crystal & symmetry & theory & remark & energy of mixing from Sc4SbTe3 and Sc4BiTe3 in the Pmm2 structure [meV/atom] \\
\hline
orthorhombic Sc$_8$BiSbTe$_6$ & Fmm2 & r2SCAN+SOC & doubtful: it includes the strain energy of another functional's geometry & -0.355 \\